Computed values

Compound; Space group; Functional; Remark; ΔHf [eV atom⁻¹]
LiTiWO5; Amm2; PBE; doubtful: it includes the strain energy of another functional's geometry; -2.41